Simulation summary

Crystal	System	Functional	Remark	Result
bare Si(100), with buckled dimers (p(2×2))	band of the rock of CH3 bonded to C (mixed with the C-C stretch of CH3 bonded to C; N-C stretch of CH3 bonded to N; the 3rd highest in wavenumber of 4 such; 2 modes per cell) at the reacting site after the step Hf(NEtMe)4 → Hf(NEtMe)3* + NEtMe*, 1.2 nm² cell	r2SCAN+rVV10	the product may have lower forms	share of the assigned vibration in the band 24 %
NF$_3$ adsorbed on α-cristobalite SiO$_2$(101) with 2.4 –OSi(CH3)3 and 2.4 –OH per nm²	non-dissociative adsorption, θ = 0.61 nm⁻²	r2SCAN+rVV10	one of several forms of this termination; at best metastable, as a reacted form is lower in r2SCAN+rVV10	shortest adsorbate-surface F(ads)···H(surf) contact (non-bonded) 2.24 angstrom; largest Δd(F-N) on adsorption 0.008 angstrom
Cl adatom on free-standing monolayer 2H-MoS$_2$	-	HSE06 hybrid DFT	not checked against measurements	neutral defect formation energy referenced to Cl$_2$ gas 0.77 eV
reaction Ru(acac)3* + O* → Ru(acac)2* + CH3C(O)2CHC(CH3)O* on Ru(0001)	acac: acetylacetonate	harmonic transition-state theory on optB88-vdW//rev-vdW-DF2	the same calculation in rev-vdW-DF2 missed its lab check on barriers; an adsorbed state has a lower form, perhaps behind a barrier; the saddle is only one stage's, and another may be higher; a lower minimum lies just before the saddle; DFT didn't follow the whole path	lg(k$_f$/s⁻¹) at 200 °C, site-normalised, unit coverages 2.2; lg(k$_f$/s⁻¹) at 300 °C, site-normalised, unit coverages 4.1; lg(k$_f$/s⁻¹) at 400 °C, site-normalised, unit coverages 5.4
thermal atomic layer deposition of MoSi$_2$ from MoBr$_4$, followed by SiHCl$_3$ and then H$_2$, on the Si-terminated (112) surface of tetragonal MoSi$_2$	doses: 10 Pa for 2 s then 100 Pa for 10 s then 100 Pa for 10 s, with 5 s purges	a mean-field microkinetic model on optB88-vdW//rev-vdW-DF2 (worse than guessing on published processes)	this model missed its lab check; growth from the precursor alone may be false; no growth of MoSi2, with solid MoBr2 favoured; that may be false, as this functional puts deposition too far uphill	net Mo atom uptake per ALD cycle at 100 °C 0.00 atoms/nm²; net Si atom uptake per ALD cycle at 100 °C 0.00 atoms/nm²
single Ge-for-Si substitution 0.6 Å beneath the terminating Ni layer of δ-Ni$_2$Si(100)	lattice constants ordered b < a < c	r2SCAN+rVV10 on rescaled rev-vdW-DF2 geometries	the same calculation in rev-vdW-DF2 missed its lab check on pure metals; the clean slab may be magnetic	substitutional formation energy E$_{form}$ (Ge supplied by solid germanium, Si removed to solid silicon) 0.24 eV
calcium and hafnium co-doped Al$_{0.75}$Sc$_{0.25}$N, hexagonal BN-like polymorph with planarity enforced, 2.08% and 2.08% of cation sites respectively	zero external stress, random alloy modelled by one Al$_{34}$Sc$_{12}$HfCaN$_{48}$ SQS	r2SCAN+rVV10	-	Al effective coordination number 4.5; mean interatomic distance from Al to its bonded neighbors 1.973 angstrom; Sc effective coordination number 4.9; mean interatomic distance from Sc to its bonded neighbors 2.107 angstrom; Ca effective coordination number 4.9; mean interatomic distance from Ca to its bonded neighbors 2.220 angstrom
Ga,Ta-codoped polar orthorhombic Hf$_{0.5}$Zr$_{0.5}$O$_2$ (Pca2₁) with 12.5% Ga and 12.5% Ta on the cation sites	stress-free, one Hf$_{12}$Zr$_{12}$Ga$_4$Ta$_4$O$_{64}$ SQS, monodomain, 1 = long axis, 3 = polarization direction with fluorite as the nonpolar reference	r2SCAN+rVV10	not checked against measurements; uncertain, as one strain is very soft	d$_{31}$ -12.6 pm/V; d$_{32}$ -2.7 pm/V; d$_{15}$ -7.7 pm/V; d$_{24}$ 10.9 pm/V